compound	case	method	remark	log₁₀ of the forward rate constant k$_{f}$ (s⁻¹) at 200 °C	log₁₀ of the forward rate constant k$_{f}$ (s⁻¹) at 300 °C	log₁₀ of the forward rate constant k$_{f}$ (s⁻¹) at 400 °C
bond-breaking step CH$_{3}$OH* → CH$_{2}$OH* + H* on fluorine-precovered rhodium (111), 11.9 F nm⁻²	surface cell area 1.01 nm²	harmonic transition-state theory on optB88-vdW//rev-vdW-DF2	the same calculation in rev-vdW-DF2 missed its lab check on clean surfaces' barriers; the barrier may be too high, as the path starts above the reactants' lowest state; only an estimate, as no saddle converged	-4.0	-1.2	0.8